monoclinic Mn-Al compound Mn4Al3 [C2/m, no. 12] was studied in DFT (r2SCAN), where its modulus of rigidity equals 56 GPa and its Young modulus equals 135 GPa.

trigonal lithium hafnium tin phosphide LiHfSnP3 [P-3m1, no. 164] was studied in r2SCAN+rVV10, where its modulus of rigidity equals 30 GPa and its Young modulus equals 75 GPa.

orthorhombic W-Ir compound WIr3 [Pmmn, no. 59] was studied in DFT (r2SCAN), where its modulus of rigidity equals 206 GPa and its Young modulus equals 523 GPa.

Within DFT (r2SCAN), Rh2ZrSn [I4/mmm] is found to have a modulus of rigidity of 67 GPa and a Young modulus of 181 GPa.

Within r2SCAN+rVV10, Ga7AlO12 [R-3] is found to have a modulus of rigidity of 111 GPa and a Young modulus of 289 GPa.

Within r2SCAN+rVV10, rhombohedral CdTeI6 [R-3, no. 148] is found to have a modulus of rigidity of 11 GPa and a Young modulus of 29 GPa.

triclinic yttrium zirconium oxide Y4Zr3O12 [P-1, no. 2] was studied in DFT (r2SCAN), where its modulus of rigidity equals 81 GPa and its Young modulus equals 210 GPa.

rhombohedral Re-Co-Al compound ReCo3Al4 [R-3m, no. 166] was studied in DFT (r2SCAN), where its modulus of rigidity equals 115 GPa and its Young modulus equals 291 GPa.

half-Heusler BiCuMg was studied in DFT (r2SCAN), where its modulus of rigidity equals 34 GPa and its Young modulus equals 87 GPa.

rhombohedral Sc2SbSe [R-3m, no. 166] was studied in DFT (PBEsol), where its modulus of rigidity equals 46 GPa and its Young modulus equals 116 GPa.

orthorhombic titanium tungsten arsenide TiW7As2 [Pmma, no. 51] was studied in DFT (r2SCAN), where its modulus of rigidity equals 119 GPa and its Young modulus equals 281 GPa.

Th3SbN3 [C2/m] was studied in DFT (r2SCAN), where its modulus of rigidity equals 48 GPa and its Young modulus equals 125 GPa.

Within r2SCAN+rVV10, triclinic AlBiI4Br2 [P-1, no. 2] is found to have a modulus of rigidity of 4 GPa and a Young modulus of 12 GPa.

Within DFT (r2SCAN), orthorhombic potassium zinc oxide K2ZnO2 [Ibam, no. 72] is found to have a modulus of rigidity of 15 GPa and a Young modulus of 40 GPa.

monoclinic iron aluminum molybdenum oxide FeAl7Mo8O24 [Pm, no. 6] was studied in r2SCAN+U, where its modulus of rigidity equals 60 GPa and its Young modulus equals 154 GPa.

Within r2SCAN+rVV10, monoclinic ordered Sn0.5Si0.5F3 [C2/c, no. 15] is found to have a modulus of rigidity of 24 GPa and a Young modulus of 59 GPa.

orthorhombic Ce-Al compound CeAl4 [Imma, no. 74] was studied in DFT (r2SCAN), where its modulus of rigidity equals 52 GPa and its Young modulus equals 125 GPa.

Within DFT (r2SCAN), tetragonal Au-Cd-In compound Au4Cd2In [I4/mmm, no. 139] is found to have a modulus of rigidity of 12 GPa and a Young modulus of 35 GPa.

Within r2SCAN+rVV10, rhombohedral ordered Hg0.5Zn0.5Se0.5S0.5 [R3m, no. 160] is found to have a modulus of rigidity of 20 GPa and a Young modulus of 54 GPa.

monoclinic Sb2Se3 [P2_1/m, no. 11] was studied in r2SCAN+rVV10, where its modulus of rigidity equals 16 GPa and its Young modulus equals 40 GPa.

Within DFT (r2SCAN), rhombohedral nickel iridium aluminum silicide Ni8IrAl8Si2 [R3m, no. 160] is found to have a modulus of rigidity of 79 GPa and a Young modulus of 207 GPa.

Within DFT (r2SCAN), trigonal Fe-Pd compound FePd2 [P-3m1, no. 164] is found to have a modulus of rigidity of 62 GPa and a Young modulus of 167 GPa.

Within DFT (r2SCAN), monoclinic Mo2OsSr2TlO12 [C2/c, no. 15] is found to have a modulus of rigidity of 21 GPa and a Young modulus of 54 GPa.

tetragonal Co-Pd-Pt compound CoPdPt2 [P4/mmm, no. 123] was studied in DFT (r2SCAN), where its modulus of rigidity equals 91 GPa and its Young modulus equals 240 GPa.